Computed values

A film with its surfaces parallel to the (11-20) planes of intermetallic BaSn5 (thickness: approx. 8 Å) was studied in DFT (PBEsol), where its E_vac − E_F equals 3.73 eV.
A film with its surfaces parallel to the (001) planes of intermetallic ScAg2 (ca. 14 Å thick, outermost silver exchanged for copper) was studied in DFT (PBEsol), where its E_vac − E_F equals 4.69 eV.
A film with its surfaces parallel to the (11-20) planes of niobium nitride NbN (thickness: approx. 9 Å) was studied in DFT-LDA, where its E_vac − E_F equals 4.35 eV.
The (110) surface of CoRuAl2 (P4/mmm) (10.3 Å film) was studied in PW91, where its E_vac − E_F equals 4.65 eV.